Computed values

| formula | space group | observed | theory | heat of formation [eV per atom] |
|---|---|---|---|---|
| Lu2Ru2Sn | C2/c | - | DFT (r2SCAN) | -0.52 |
| NaB4N4H | P21/c | - | DFT (r2SCAN) | -1.07 |
| Cd14Mg2TeS15 | P4/mmm | - | DFT (r2SCAN) | -0.80 |
| W3Be2P4N12 | Cmcm | - | r2SCAN+rVV10 | -0.88 |
| Na2SrO4 | I-42d | - | DFT (r2SCAN) | -1.54 |
| Sn2TiCd2O8 | C2/m | - | DFT (r2SCAN) | -1.97 |
| Ga2SrTe4 | Cccm | - | r2SCAN+rVV10 | -0.88 |
| monticellite (CaMgSiO4) | Pnma | formation enthalpy -2261.9 kJ/mol (298 K) | PBE0 | -3.08 |
| VCuCaO4F | C2/c | - | DFT (r2SCAN) | -2.53 |
| Sr4SnSi | R-3m | - | hybrid DFT (HSE06) | -0.52 |
| Y2PbF8 | C2/m | - | r2SCAN+rVV10 | -4.00 |
| W6TaKS14 | P-6 | - | r2SCAN+rVV10 | -1.01 |